First-principles data

| Formula | Space group | Functional | Calculated energy band gap [eV] |
|---|---|---|---|
| tetragonal Sn3Tl2Mg3As8 | P-42m | r2SCAN+rVV10 | 0.19 |
| monoclinic MgLi4N2 | C2/m | DFT-HSE06 | 2.28 |
| tetragonal Ge9Se16F4 | I-4 | DFT-HSE06 | 2.55 |
| GaGeO3 | P-31m | DFT-HSE06 | 3.93 |